{"formula": "cubic diamond (C)", "case": "Be-vacancy complex (V_C–Be_C), charge -2, spin 1, about C3v symmetry, nucleus: C with 3 C at 1.51 to 1.52 Å, with the most spin, mean of 3 alike", "xc": "r2SCAN on HSE06 geometries", "remark": "in a test radical the isotropic part was over 25% off the all-electron value", "A_iso(¹³C) [MHz]": 140, "dipolar ¹³C hyperfine coupling constant T (A∥ = a_iso + 2T) [MHz]": 26.7}
{"formula": "wurtzite GaN", "case": "Li interstitial next to a Li substitutional on Ga (Liᵢ–Li_Ga), charge 0, spin 1/2, about Cs symmetry, nucleus: Ga with 4 N at 1.94 to 1.95 Å, 4.36 Å from the atom with the most spin, mean of 2 alike", "xc": "r2SCAN on HSE06 geometries", "⁶⁹Ga nuclear quadrupole coupling eQV_zz/h [MHz]": 3.17, "integrated spin magnetization in the atom's Voronoi volume [electrons]": 0.001}
{"formula": "bare Ta(110)", "case": "surface Ta atom (bonded to 2 H and 10 Ta, and to 2 C of the adsorbate; 0.2 Å above the adsorbate-free surface's top heavy atom) beside reacted C2H4 (split into C2H2 (on Ta) and 2 × H (on Ta)), coverage 0.81 per nm²", "xc": "PBEsol ΔSCF on r2SCAN+rVV10 geometries", "remark": "other products may be lower", "E_B(Ta 4f7/2) (E_F = 0, calibrated to one experimental line) [eV]": 22.32, "Ta 4f7/2 CLS relative to the substrate component [eV]": 0.75}
{"formula": "a-InZnO (In:Zn = 1:5)", "case": "Zn atom (bonded to 4 O; 2.74 Å from the defect) at an O vacancy holding one H (charge +1; as H on metal; the missing O was bonded to 2 In and 2 Zn; nearest metals Zn at 1.9 Å, In at 2.2 Å, In at 2.4 Å, Zn at 2.7 Å and Zn at 3.6 Å)", "xc": "HSE06 on r2SCAN geometries", "remark": "such values missed their lab check; a learned potential made the glass", "⁶⁷Zn quadrupole coupling C_Q (eQV_zz/h) [MHz]": -26.2}